{"compound": "Cr monomer at an A step (square microfacet) on Al(111)", "method": "r2SCAN+rVV10", "distance to the nearest Al atom (at the step's foot) [Å]": 2.65, "magnitude of its Hirshfeld spin moment (at the step's foot) [μB]": 4.18}